Computed values

(101) face of alpha-cristobalite SiO2 carrying 4.9 hydroxyls per square nanometre as single silanols, adsorbed product of the step O-H* + SiMe3Cl → O-SiMe2Cl* + CH4, coverage 0.61 per nm² by r2SCAN on r2SCAN+rVV10 geometries (remark: the product may have lower forms) => ΔVL on adsorption with respect to the adsorbate-free substrate -0.32 eV
hydroxylated α-Al2O3(0001), with 15.3 bridging OH per nm², adsorbed product of the step O-H* + (O)2AlCl* → (O)3Al* + HCl (earlier: AlCl3 monomer binds at O-H and loses Cl as HCl, then the grafted group loses Cl as HCl to another O-H), coverage 0.73 per nm² by r2SCAN on r2SCAN+rVV10 geometries (remark: the product may have lower forms) => ΔVL on adsorption with respect to the adsorbate-free substrate 0.54 eV
Si(100)-(2×1), with one H on each dimer atom, adsorbed product of the step Si-H* + Sn(NMe2)4 → Si-Sn(NMe2)3* + HNMe2, coverage 0.85 per nm² by r2SCAN on r2SCAN+rVV10 geometries (remark: the product may have lower forms) => ΔVL on adsorption with respect to the adsorbate-free substrate -0.05 eV